DFT results

Rh4Sn3Sb (space group Pm) by vdW-DF-C09 → electronic DOS in a window of about ±0.4 eV centered on the Fermi energy 0.436 states/eV per atom
Zr5C4N (space group Immm), (010) surface, 7.0 Å film by DFT-HSE06 → electronic DOS in a window of about ±0.2 eV centered on the Fermi energy 0.164 states/eV per atom
IrSrBN (space group P4/nmm, no. 129), C at the N position (C_N), on 1 of 8 sublattice sites by DFT-HSE06 → electronic DOS in a window of about ±0.4 eV centered on the Fermi energy 0.352 states/eV per atom
W2As3 (space group C2/m), Ir substituting for W (8-fold site), 1 in 12 by DFT-PBEsol → electronic DOS in a window of about ±0.4 eV centered on the Fermi energy 0.403 states/eV per atom
intermetallic PtGaAl4 (space group Fddd, no. 70) by TASK (remark: doubtful) → electronic DOS in a window of about ±0.4 eV centered on the Fermi energy 0.214 states/eV per atom
Nb2Ag2Se5S (space group Amm2, no. 38) by DFT-r2SCAN → enthalpy of formation -0.67 eV per atom
ordered Sn0.4Si0.2Ge0.4 (space group P1, no. 1) by DFT-PBEsol (remark: doubtful: the average over energy may be far from the value at the Fermi level itself, and can even change the other way) → electronic DOS in a window of about ±0.4 eV centered on the Fermi energy 0.103 states/eV per atom
TaFe2Sn (space group Fm-3m), Ga substituting for Sn, 1 in 8 by DFT-r2SCAN (remark: not the ground state) → substitution energy E_sub -0.42 eV
ordered Hf0.5Ti0.5N (space group R3m, no. 160), neutral B in an interstitial position (B_i), 28-atom supercell by HSE03 → electronic DOS in a window of about ±0.4 eV centered on the Fermi energy 0.308 states/eV per atom
ZrTeHI (space group R3m, no. 160), two-dimensional crystal, 2 ML by rVV10 → cleavage energy Ecl 0.48 J/m^2
intermetallic Sr2PtLi (space group Cm, no. 8) by DFT-r2SCAN → a 7.634 Å, b lattice parameter 4.394 Å, cell length c 8.240 Å, density ρ 4.774 g cm⁻³, mean distance to the closest neighbouring atom 2.880 Å, average distance from Sr to its 6 nearest neighbors 3.224 Å
ordered Sn0.125Si0.875 (space group P21/m, no. 11), neutral F in an interstitial position (F_i), 32-atom supercell by DFT-r2SCAN → maximum displacement of a host atom from its unrelaxed position 0.304 Å
intermetallic Mn4Al3Zn (space group I4/mmm, no. 139) by DFT-r2SCAN → electronic DOS in a window of about ±0.4 eV centered on the Fermi energy 0.538 states/eV per atom, spin polarization near the Fermi level -40.11 %, maximum site-projected spin moment 3.084 μ_B, excess enthalpy over a mechanical mixture of P4/mmm MnAl and P4/mmm MnZn 10.18 meV atom⁻¹
ordered Cd0.25Zn0.75Te (space group P-4m2, no. 115), Sb at the Te position (Sb_Te) (next to 2 Cd and 2 Zn), on 1 of 16 sublattice sites by DFT-HSE06 → theoretical largest energy gap near the Fermi level 1.502 eV, theoretical HOMO-LUMO gap 0.000 eV
ZrNb2P (space group Cmcm), neutral Zr-on-Nb antisite, 24-atom cell by r2SCAN+SOC → electronic DOS in a window of about ±0.4 eV centered on the Fermi energy 0.527 states/eV per atom
face-centered cubic Zr, Hf substitutional (Hf_Zr), on 1 of 27 sublattice sites by PET-OMat-S (machine-learned potential) → substitution energy E_sub 0.08 eV
intermetallic Sc3CoAu2 (space group P4/mmm, no. 123), neutral Au antisite on the Sc site (Au_Sc) (14-fold site), relative to the pure elements, supercell of 24 atoms by DFT-HSE06 (remark: doubtful: it includes the strain energy of another functional's geometry) → defect formation energy 0.75 eV
ordered RuGe0.25Si0.75 (space group P4/mmm, no. 123), In at the Ge position (In_Ge), on 1 of 4 sublattice sites by HISS → electronic DOS in a window of about ±0.4 eV centered on the Fermi energy 0.125 states/eV per atom
ordered Si0.5Ge0.25Sn0.25 (space group P-3m1, no. 164), neutral Si antisite on the Sn site (Si_Sn), 32-atom supercell by SCAN+rVV10 → theoretical HOMO-LUMO gap 0.171 eV
sodium lithium silver chloride (NaLiAg4Cl6) (space group Cmmm, no. 65) by DFT-PBEsol → average volume per atom 20.0 Å3/atom
intermetallic Pd5Au2Cu (space group I4/mmm, no. 139), neutral Pd antisite on the Au site (Pd_Au), relative to the pure elements, supercell of 32 atoms by DFT-PBEsol → defect formation energy 0.27 eV
NiAg8 (space group I4/mmm), Pt substituting for Ag (next to 10 Ag and 2 Ni), 1 in 24 by DFT-HSE06 → substitution energy E_sub -0.20 eV
RhSbSe4, As substituting for Se (next to 1 Rh and 2 Sb) in a sheet, 1 in 24 by DFT-HSE06 → E_vac − E_CBM 5.79 eV
zirconium boride (Zr2B) (space group C2/m, no. 12) by DFT-r2SCAN → electronic DOS in a window of about ±0.4 eV centered on the Fermi energy 0.682 states/eV per atom, arithmetic mean of the Voigt and Reuss shear moduli 75.53 GPa, polycrystalline Young's modulus (Hill) 189.2 GPa, Poisson's ratio (Hill) 0.253, polycrystalline P-wave velocity 6.013 km s⁻¹, transverse elastic wave velocity in the polycrystal 3.459 km s⁻¹
W2C, (11-20) film, about 10 Å thick, with Mo for the outermost W by optB88-vdW → theoretical bandgap 0.00 eV
Ga6Al2N7P (space group P3m1), neutral P-on-N antisite (site 5 of 7), 48-atom cell by DFT-PBEsol → electronic DOS in a window of about ±0.4 eV centered on the Fermi energy 0.064 states/eV per atom
francium telluride (Fr2Te3) (space group Cmc21, no. 36), (110) face, 13.9-Å-thick slab by r2SCAN+D4 → ionization potential (IP) 4.05 eV
intermetallic MnFe2Pt (space group I4/mmm, no. 139), (100) face, 5.4-Å-thick slab by DFT-PBEsol (remark: not the ground state) → E_vac − EF 4.50 eV
intermetallic Ca2AuGa (space group P4/mmm, no. 123), (110) face, 10.1-Å-thick slab by DFT-PBEsol → γ_surf 0.72 J/m^2
lanthanum ruthenium telluride (La3RuTe) (space group C2/m, no. 12) by DFT-HSE06 → theoretical bandgap 0.00 eV
cobalt gallium germanide (Co4Ga3Ge) (space group P4/mmm, no. 123), (110) face, 6.0-Å-thick slab by HSE12 (remark: doubtful: it includes the strain energy of another functional's geometry) → γ_surf 0.53 J/m^2
intermetallic Ca2Ir2In, (100)-oriented film, film thickness ~10 Å, plane indexed on the ordered lattice, Sr replacing the outermost Ca atoms by DFT-PBEsol → E_vac − EF 2.61 eV